DD-PBE0 on HSE06 geometries gives Sc at an interstitial site in diamond cubic Si [Fd3̄m] (charge +1, spin 1, about C3v symmetry, nucleus: Sc with 10 Si at 2.50 to 2.82 Å, part of the defect and with the most spin) (remark: not checked against measurements; the ground state is unsure) a C_Q(⁴⁵Sc) of -4.86 MHz.